Task: estimate the MACE-MPA-0 (machine-learned potential) result for SrCaNi5Zn5 (Cmm2) (+1.5% uniaxial strain along [100]).
Answer: energy difference ΔE with respect to the unstrained lattice 0.968 meV/atom and uniaxial tensile stress (negative in compression) 1.275 GPa

Task: estimate the PBE result for NbAs (I41md) (-1.2% biaxial strain in the (001) plane).
Answer: energy difference ΔE with respect to the unstrained lattice 4.994 meV/atom and average in-plane stress (tensile positive) -3.737 GPa

Task: estimate the PBEsol result for wurtzite aluminum antimonide (-0.5% (11-20) biaxial strain).
Answer: energy difference ΔE with respect to the unstrained lattice 0.520 meV/atom and average in-plane stress (tensile positive) -0.541 GPa

Task: estimate the PBEsol result for MgZnGe2O6 (R3, #146) (uniaxial strain ε = -0.8% along [0001]).
Answer: energy difference ΔE with respect to the unstrained lattice 0.581 meV/atom and uniaxial tensile stress (negative in compression) -2.015 GPa

Task: estimate the PBE result for GaAl2As3 (I-4m2, #119) (+2% (001) biaxial strain, out-of-plane dimension fixed).
Answer: energy difference ΔE with respect to the unstrained lattice 8.187 meV/atom and average in-plane stress (tensile positive) 2.727 GPa

Q: What does PBE give for MnFe2 (P-3m1, #164) (+1.5% (0001) biaxial strain) (remark: doubtful)?
A: The energy difference ΔE with respect to the unstrained lattice is 6.693 meV/atom.

Q: What does PBEsol give for 4H-silicon carbide (+1% (0001) biaxial strain, out-of-plane dimension fixed)?
A: The energy difference ΔE with respect to the unstrained lattice is 3.798 meV/atom and the average in-plane stress (tensile positive) is 5.832 GPa.

Q: What does WC give for a sheet of ZrSnS4 (+1% biaxial strain in its plane)?
A: The energy difference ΔE with respect to the unstrained lattice is 1.737 meV/atom and the average in-plane stress σ_2D (+ tensile, − compressive) is 0.805 N/m.

Task: estimate the rigid-ion Morse (force field) result for zirconium titanate (ZrTiO4) (I-4m2, #119) (+1.5% (001) biaxial strain).
Answer: energy difference ΔE with respect to the unstrained lattice 7.167 meV/atom and average in-plane stress (tensile positive) 5.823 GPa

Q: What does PET-MAD-S 1.6 (machine-learned potential) give for CdHgSTe (Pmm2, #25) (-0.5% (001) biaxial strain)?
A: The energy difference ΔE with respect to the unstrained lattice is 0.196 meV/atom and the average in-plane stress (tensile positive) is -0.211 GPa.

Task: estimate the PBEsol result for SnSiO4 (Cmmm) (+1% uniaxial strain along [001]).
Answer: energy difference ΔE with respect to the unstrained lattice 1.100 meV/atom and uniaxial tensile stress (negative in compression) 3.623 GPa

Q: What does PBE give for WRuO4 (Cmmm, #65) (-3% (010) biaxial strain, out-of-plane dimension fixed) (remark: doubtful)?
A: The energy difference ΔE with respect to the unstrained lattice is 46.65 meV/atom.